1. CaAu2Si2 in I4/mmm, at 6 GPa: LDA lattice constant a 4.196 Å, lattice constant c 9.833 Å, density 9.404 g/cm³, mean distance to the nearest neighbour 2.529 Å, mean distance from the Au site to its 4 nearest neighbours 2.486 Å [measured: CaAu2Si2 (ThCr2Si2 type, I4/mmm) at ambient pressure: a = 4.32, c = 10.02 Å (single crystal, X-ray diffraction)]
2. As1 Ga4 P2 Sb1 in I-4: GFN1-xTB (tight binding) shear modulus (Hill average) 31.68 GPa, Young's modulus (Hill average) 81.38 GPa, elastic constant C11 92.16 GPa, elastic constant C12 47.70 GPa, elastic constant C13 48.65 GPa, elastic constant C33 91.71 GPa
3. Cd1 Cl2 in R-3m, strained +4.5% in shear between [1-100] and [0001]: PBEsol+D3(BJ) (remark: without LO-TO splitting) top optical phonon 238 cm⁻¹
4. TaNb3As2Sb2 in Cm: PBEsol energy of formation -0.4 eV per atom
5. Li4AgF5 in I4/mmm: PET-MAD-S 1.6 (machine-learned potential) energy of formation -2.7 eV per atom
6. Al4 S1 Se2 Te1 in R3m: PBE+D3(BJ) (remark: without LO-TO splitting) top optical phonon 460 cm⁻¹
7. YSc4In2N7 in Cm, +3.6% uniaxial strain along [010]: PBEsol hole mass (harmonic mean over directions) 0.446 m_e, energy relative to the unstrained cell 14.81 meV/atom, uniaxial stress, positive in tension 10.78 GPa
8. Hf1 O6 Sr2 Zr1 in P4/mmm: HSEsol theoretical smallest direct gap 5.316 eV
9. Hf1 Pb2 S6 Ti1 in Amm2: PBEsol hole mass (harmonic mean over directions) 0.597 m_e
10. C3 Ge1 Si3 Sn1 in P3m1, uniaxially strained by -1% along [1-100]: revPBE+D3(BJ) density of states within about 0.2 eV of the Fermi level 0.175 states/eV per atom
11. Ge1 Sn1 in R-3m, biaxially strained by -4.5% in the (11-20) plane, cell otherwise fixed: PET-OMat-S (machine-learned potential) energy relative to the unstrained cell 43.68 meV/atom, mean in-plane stress, positive in tension -5.526 GPa
12. Al2 Ni1 in I4/mmm: WC density of states within about 0.2 eV of the Fermi level 0.266 states/eV per atom, mean Fermi velocity 7.917 10⁵ m/s
13. Sc2 Se2 Te1, 2D sheet, strained -1.5% along both in-plane axes: GLLB-SC hole mass (harmonic mean over directions) 0.341 m_e
14. realgar (AsS) in P21/c, +3.6% shear strain between [010] and [001]: rev-vdW-DF2 mean electron mass 0.75 electron masses
15. Lu1 Pt1 Sn1 in P-62m, +3% (0001) biaxial strain: PBEsol density of states within about 0.2 eV of the Fermi level 0.318 states/eV per atom
16. Al5 Pt1 Rh4 in P4/m: PET-OMat-S (machine-learned potential) volume 14 Å³ per atom